When ordered Hf₀.₇₅Zr₀.₂₅C (space group R-3m, No. 166) (uniaxial [0001] strain of -2.25%, laterally clamped) is calculated with PET-OMat-S (machine-learned potential), the strain energy E_s is 8.631 meV atom⁻¹ and the longitudinal stress in uniaxial tension (+) or compression (−) is -9.927 GPa.
We ran optB88-vdW on ordered Mg₀.₅Zn₀.₅O (space group P3m1, No. 156) (+1% biaxial strain parallel to (0001)) and found that its strain energy E_s is 1.584 meV atom⁻¹ and its mean in-plane stress σ_∥ (positive = tensile) is 1.984 GPa.
When Ni₄Pt (space group R-3m, No. 166) (+2% biaxial strain parallel to (0001)) is calculated with EAM (force field), the strain energy E_s is 8.819 meV atom⁻¹ and the mean in-plane stress σ_∥ (positive = tensile) is 5.727 GPa.
We ran vdW-DF2 on Cd2SeTe (space group R3m) (+1.5% biaxial strain in the (0001) plane) and found that its strain energy E_s is 2.747 meV atom⁻¹ and its mean in-plane stress σ_∥ (positive = tensile) is 0.807 GPa.